Task: estimate the transition-state theory on r2SCAN+rVV10 result for the reaction N-H* + MoOF4 → N-MoOF3* + HF on β-phase Si3N4(0001) covered by 6.0 OH and 6.0 NH per nm² (1.50 nm² cell, gas at 10 Pa) (remark: this method missed its lab check on sticking probabilities; a lower path may exist; includes a surface proton's move; other bonds change too; the slab has a lower form; with estimated vibrations).
Answer: log10 of the net rate per site in s⁻¹, ignoring competing reactions (150 °C) -13.6, log10 of the net rate per site in s⁻¹, ignoring competing reactions (250 °C) -10.8, log10 of the net rate per site in s⁻¹, ignoring competing reactions (350 °C) -9.0 and log10 of the net rate per site in s⁻¹, ignoring competing reactions (450 °C) -7.7

Q: What does transition-state theory on r2SCAN+rVV10 give for the reaction Hf(NMe2)4 → C8H23HfN4* + H* (by C-H scission; Hf(NMe2)4 = tetrakis(dimethylamido)hafnium) at a full inhibitor layer of pyridine (bound by pyridine → C5H4N* + ½ H2; 4.7 per nm²) on bare Cu(111) (1.48 nm² cell, gas at 10 Pa) (remark: not checked against measurements; a product has no bond to the surface, and might desorb; assumes that the H is carried off; the inhibitors move aside, over an unknown barrier; with estimated vibrations)?
A: The log10 of the net rate per site in s⁻¹, ignoring competing reactions (150 °C) is -29.2, the log10 of the net rate per site in s⁻¹, ignoring competing reactions (250 °C) is -24.6 and the log10 of the net rate per site in s⁻¹, ignoring competing reactions (350 °C) is -21.5.

Q: What does transition-state theory on optB88-vdW//r2SCAN+rVV10 give for the reaction O-H* + Ru(dmbd)(CO)3 → O-Ru(CO)3(dmbd·H)* (Ru(dmbd)(CO)3 = tricarbonyl(2,3-dimethylbutadiene)ruthenium) on hydroxylated monoclinic ZrO2(-111) with 4.5 bridging OH nm⁻² (1.33 nm² cell, gas at 10 Pa) (remark: r2SCAN+rVV10 missed its lab check on sticking probabilities; a higher saddle may lie on the way; a lower path may exist; the product can fall back, so it assumes a further step that takes 1 s; with estimated vibrations)?
A: The log10 of the net rate per site in s⁻¹, ignoring competing reactions (150 °C) is -10.0, the log10 of the net rate per site in s⁻¹, ignoring competing reactions (250 °C) is -10.9, the log10 of the net rate per site in s⁻¹, ignoring competing reactions (350 °C) is -11.8 and the log10 of the net rate per site in s⁻¹, ignoring competing reactions (450 °C) is -12.4.

Q: What does transition-state theory on rev-vdW-DF2//r2SCAN+rVV10 give for the reaction O-[C3H9Si]* + MoO2Cl2 → O-MoOCl2(O[C3H9Si])* at a full inhibitor layer of (dimethylamino)trimethylsilane (bound by SiMe3(NMe2) + H* → SiC3H9* + C2H7N; 2.7 per nm²), less one molecule per cell, on a-Al2O3 (7.2 OH/nm²) (1.11 nm² cell, gas at 10 Pa) (remark: not checked against measurements; from a constrained structure, not a true saddle; one patch of a glass that a learned potential made; the product can fall back, so it assumes a further step that takes 1 s; the slab has a lower form; with estimated vibrations)?
A: The log10 of the net rate per site in s⁻¹, ignoring competing reactions (250 °C) is -4.0, the log10 of the net rate per site in s⁻¹, ignoring competing reactions (400 °C) is -5.0 and the log10 of the net rate per site in s⁻¹, ignoring competing reactions (550 °C) is -6.5.